First-principles data

## 1T-niobium disulphide, Nb-site Ru (Ru_Nb), 1 in 9
MN12-L results
near-Fermi-level density of states (DOS, window half-width ≈ 0.4 eV): 0.397 states/eV per atom

## Sn2Rh (I4/mcm), Sn-site Cd (Cd_Sn), 1 in 16
optB88-vdW results
near-Fermi-level density of states (DOS, window half-width ≈ 0.4 eV): 0.422 states/eV per atom

## Sn2NiAuPd (P3m1)
HSE06 results
near-Fermi-level density of states (DOS, window half-width ≈ 0.4 eV): 0.266 states/eV per atom

## Ge4C (R-3m), Ge-site As (As_Ge) (site 3 of 4), 1 in 24
HSE06 results
near-Fermi-level density of states (DOS, window half-width ≈ 0.4 eV): 0.129 states/eV per atom

## Al2Fe3Si (P-3m1)
AM05 results
near-Fermi-level density of states (DOS, window half-width ≈ 0.4 eV): 0.926 states/eV per atom
spin polarization P close to the Fermi level: -28.22 %
maximum local spin moment: 0.357 Bohr magnetons

## ScTi2Ru3 (P4/mmm)
PBEsol results
near-Fermi-level density of states (DOS, window half-width ≈ 0.4 eV): 0.402 states/eV per atom

## ordered ScP0.5As0.5 (P4/mmm), neutral H at an interstitial site (H_i), 32-atom cell
r2SCAN+SOC results
near-Fermi-level density of states (DOS, window half-width ≈ 0.4 eV): 0.138 states/eV per atom

## CaF2-type nickel disilicide, Si-site Pt (Pt_Si), 1 in 32
optB88-vdW results
remark: doubtful
near-Fermi-level density of states (DOS, window half-width ≈ 0.4 eV): 0.268 states/eV per atom

## Ruddlesden–Popper Cr3Sr4O10, O-site S (S_O) (site 4 of 4), 10% S
PBEsol results
remark: not the ground state
near-Fermi-level density of states (DOS, window half-width ≈ 0.4 eV): 0.452 states/eV per atom
spin polarization P close to the Fermi level: 82.61 %
total magnetization of the cell: 5.882 Bohr magnetons
maximum local spin moment: 1.693 Bohr magnetons

## AlCu3Ni (Cm)
PBEsol results
near-Fermi-level density of states (DOS, window half-width ≈ 0.4 eV): 0.595 states/eV per atom
spin polarization P close to the Fermi level: -10.40 %
maximum local spin moment: 0.173 Bohr magnetons

## RuMoHf2 (P4/mmm)
PBEsol results
near-Fermi-level density of states (DOS, window half-width ≈ 0.4 eV): 0.855 states/eV per atom

## Ni2LaO4 (C2/c), La-site Sr (Sr_La), 1 in 4
PBEsol results
remark: doubtful: it relaxed to a cell whose proportions differ from the given one's by over 8%
near-Fermi-level density of states (DOS, window half-width ≈ 0.4 eV): 0.618 states/eV per atom
spin polarization P close to the Fermi level: -59.69 %
total magnetization of the cell: 5 Bohr magnetons
maximum local spin moment: 0.479 Bohr magnetons

## Rh2RuTa (Cmcm)
HSEsol results
near-Fermi-level density of states (DOS, window half-width ≈ 0.4 eV): 0.500 states/eV per atom
mixing energy relative to TaRh3 and TaRu3 in the P63/mmc structure: -34.08 meV atom⁻¹

## Ga6Pu (P4/nbm), Pu-site La (La_Pu), 1 in 4
PBEsol results
remark: not the ground state
near-Fermi-level density of states (DOS, window half-width ≈ 0.4 eV): 0.957 states/eV per atom
spin polarization P close to the Fermi level: 70.82 %
total magnetization of the cell: 16.15 Bohr magnetons
maximum local spin moment: 5.012 Bohr magnetons

## AlCo5NbTi (P4/mmm), neutral Nb vacancy (V_Nb), 32-atom cell
SOGGA11 results
near-Fermi-level density of states (DOS, window half-width ≈ 0.4 eV): 0.897 states/eV per atom
spin polarization P close to the Fermi level: -40.42 %
total magnetization of the cell: 7.866 Bohr magnetons
maximum local spin moment: 1.098 Bohr magnetons

## CaScB4 (P6/mmm)
r2SCAN results
near-Fermi-level density of states (DOS, window half-width ≈ 0.4 eV): 0.217 states/eV per atom

## ordered In0.2Ga0.8As0.2Sb0.8 (R3m), neutral As-on-Sb antisite (As_Sb) (site 4 of 4), 30-atom cell
HSE06 results
near-Fermi-level density of states (DOS, window half-width ≈ 0.4 eV): 0.034 states/eV per atom

## Al5CoCr (P4/mmm), neutral Cr-on-Co antisite (Cr_Co), 28-atom cell
r2SCAN results
near-Fermi-level density of states (DOS, window half-width ≈ 0.4 eV): 0.403 states/eV per atom
spin polarization P close to the Fermi level: -0.03 %
total magnetization of the cell: 14.36 Bohr magnetons
maximum local spin moment: 3.313 Bohr magnetons

## HfSeTe (C2/m), Se-site As (As_Se), 1 in 12
r2SCAN+D3(BJ) results
near-Fermi-level density of states (DOS, window half-width ≈ 0.4 eV): 0.162 states/eV per atom

## Pt9Cr2Ti (P4/mmm), Cr-site vanadium, 1 in 8
r2SCAN results
near-Fermi-level density of states (DOS, window half-width ≈ 0.4 eV): 0.815 states/eV per atom
spin polarization P close to the Fermi level: 44.36 %
total magnetization of the cell: 22.47 Bohr magnetons
maximum local spin moment: 3.344 Bohr magnetons

## Mg4PtSn (R-3m)
HSE06 results
near-Fermi-level density of states (DOS, window half-width ≈ 0.4 eV): 0.345 states/eV per atom

## GaCu2Au6 (C2/m), neutral Cu vacancy (V_Cu), 36-atom cell
r2SCAN results
near-Fermi-level density of states (DOS, window half-width ≈ 0.4 eV): 0.277 states/eV per atom

## IrPt2PdSi4 (Pm), Ge substituting for Si (site 4 of 4), 12.5% Ge
LDA results
near-Fermi-level density of states (DOS, window half-width ≈ 0.4 eV): 0.247 states/eV per atom

## WAl12 (Im-3), Zn substituting for Al, 1 in 24
HSE06 results
near-Fermi-level density of states (DOS, window half-width ≈ 0.4 eV): 0.306 states/eV per atom